transition-state theory on optB88-vdW//r2SCAN+rVV10 (no better than guessing on published processes) gives the initial uptake of tricarbonyl(trimethylenemethane)ruthenium after the inhibitor bis(dimethylamino)dimethylsilane (100 Pa; a layer with a one-molecule gap in each cell wherever it stays, which leaves SiOCH with none) on TiN(111), with a full layer of O in the places of the next N, and H on one O in three versus methylated amorphous SiO2 (a model of SiOCH), with 2.8 Si-CH3 and 1.4 OH per nm² (gas-phase precursor at a pressure of 10 Pa) (remark: r2SCAN+rVV10 missed its lab check on sticking probabilities; first steps on ideal surfaces, not a film's selectivity; one patch of a glass that a learned potential made; the slab may have a lower form; this approach missed its lab check on selectivity; uptake on SiOCH may be too low; uptake on oxidised TiN is rough) a log10 of the uptake rate on oxidised TiN over that on SiOCH (150 °C) of -4.4.